crystal	system	theory	remark	result
half-monolayer Cl adsorbed in the fourfold hollows of Cu(100) (c(2×2) overlayer)	reaction Mo(CO)6 → Mo(CO)5* + CO* (and then CO leaves to the gas), 1.01 nm² surface unit cell	r2SCAN+rVV10	not checked against measurements	reaction energy with the products still adsorbed, referenced to the separated reactants 0.52 eV; E(separated products) − E(separated reactants) 0.69 eV; E_des of the gaseous product 0.17 eV
amorphous SiO2 surface with an OH density of 4.1 nm⁻²	reaction C2F3O2* + H2 → CF3COOH + H* at a full inhibitor layer of CF3COOH (bound by CF3COOH + OH* → C2O2F3* + H2O; 3.4 per nm²), 1.45 nm² surface unit cell	r2SCAN+rVV10	this method missed its lab check on layers' densities and losses; one patch of a glass that a learned potential made; the slab has a lower form	activation barrier from the adsorbed state 1.86 eV; saddle-point energy relative to the isolated reactants 1.77 eV; reaction energy with the products still adsorbed, referenced to the separated reactants 0.54 eV; E(separated products) − E(separated reactants) 1.09 eV; E_des of the gaseous product 0.55 eV
bare W(110)	reaction Hf(NMe2)4 → Hf(NMe2)3* + NMe2* (Hf(NMe2)4 = tetrakis(dimethylamido)hafnium) at a full inhibitor layer of benzoic acid (bound by PhCOOH → C7H5O2* + ½ H2; 2.0 per nm²), 1.48 nm² cell, gas at 10 Pa	transition-state theory on optB88-vdW//r2SCAN+rVV10	not checked against measurements; the inhibitors move aside, over an unknown barrier; with estimated vibrations	lg(k/s⁻¹) for the reaction starting from the adsorbed state, 250 °C -13.1
Mo(110) (clean surface)	reaction MoF6 → MoF4* + F* + F* at a full inhibitor layer of trimethoxy(propyl)silane (bound by Si(nPr)(OMe)3 → SiC5H13O2* + CH2O* + ½ H2; 2.0 per nm²), surface cell area 1.54 nm², p = 10 Pa	transition-state theory on rev-vdW-DF2//r2SCAN+rVV10	not checked against measurements; from a constrained structure, not a true saddle; the adsorbed precursor is ionized, so this holds only at about one per cell; the inhibitors move aside, over an unknown barrier; the rate leaves out the wait in a deeper state, so may be far too fast; the top may be a constrained point on the way into the layer; with estimated vibrations	lg(k/s⁻¹) for the reaction starting from the adsorbed state, 400 °C 9.3